| compound | symmetry | case | theory | computed surface band gap [eV] |
|---|---|---|---|---|
| C3H4KN7O | P21 | (100) surface, ending in half a plane of N over N, K, half a plane of N and N | r2SCAN+rVV10 | 4.23 |